Mg3S2Se (Cm, monoclinic) by PBEsol -> energy difference ΔE with respect to the Cc ordered configuration 2.533 meV/atom
HgZnSeTe (C2), P1 order with 50% unlike pairs by mBEEF (remark: doubtful: it includes the strain energy of another functional's geometry) -> energy difference ΔE with respect to the Cc ordered configuration 13.44 meV/atom